{"formula": "Ca3ZnGa2 intermetallic", "sg": "P4/mmm", "xc": "r²SCAN", "absorption of a small sphere in water (400 to 700 nm) [μm²/μm³]": 28, "absorption of a small sphere in water (700 to 1350 nm) [μm²/μm³]": 5.2}
{"formula": "scandium bismuth antimonide (Sc4BiSb3)", "sg": "I4/mmm", "xc": "r2SCAN+rVV10", "formation energy [eV per atom]": -1.06}
{"formula": "Mg4AuIn intermetallic", "sg": "Pmmm", "xc": "r²SCAN", "electrons per atom (filled shells, Au 5d)": 9.8, "band centre from the Fermi level (filled shells, Au 5d) [eV]": -4.94, "electrons per atom (filled shells, In 5s)": 1.6, "band centre from the Fermi level (filled shells, In 5s) [eV]": -5.49, "electrons per atom (filled shells, In 5p)": 3.4, "band centre from the Fermi level (filled shells, In 5p) [eV]": -2.16}
{"formula": "lithium silver gallium selenide (LiAgGa2Se4)", "sg": "I-4", "xc": "r²SCAN", "distance to the next valence band [eV]": 0.06}
{"formula": "VFeRh4Zn2 intermetallic", "sg": "P4/mmm", "xc": "r²SCAN", "unscreened plasma energy of free electrons [eV]": 2.03, "least unscreened plasma energy over polarisations [eV]": 1.86, "sunlight absorbed by an opaque piece [%]": 39, "daylight through a 10 nm film [%]": 11, "width of hyperbolic range [eV]": 0.00, "mean interband ε2 from 800 to 2500 nm": 39}
{"formula": "Ca2RhTaO6", "sg": "P21/c", "xc": "r²SCAN", "elastic constant (C46) [GPa]": -5.8}
{"formula": "zinc beryllium telluride (ZnBeTe2)", "sg": "Pna2_1", "xc": "r2SCAN+rVV10", "formation energy [eV per atom]": -0.49}
{"formula": "calcium chromium manganese phosphide (CaCrMnP2)", "sg": "I-4m2", "xc": "r²SCAN", "log moment slope with log volume": 0.53, "hydrostatic bulk modulus [GPa]": 53.4}